DFT results

Crystal & Symmetry & System & Functional & Result \\
\hline
AgCuAl₂S₄ & I-4 & (101) surface plane & r2SCAN & surface energy 0.54 J m⁻² \\
TaW₇ & P4/mmm & - & r2SCAN & E_f -0.05 eV per atom \\
Zr₃B₄ & Immm & - & r2SCAN & ρ 6.20 g/cm³; formation energy ΔE_cp relative to the most competing phases 38 meV per atom; cohesive energy per atom 6.85 eV per atom; density of states at the Fermi level 0.41 per eV per atom \\
DyCrO3 & Pnma & - & r2SCAN+U & mean free path at which the normalized cumulative κ_ph reaches 0.5 at 300 K in r²SCAN+U BTE calculations 92.1 nm; relative weight of four-phonon processes in the scattering of heat-conducting phonons at 300 K (r2SCAN+U Boltzmann transport) 6.9 % \\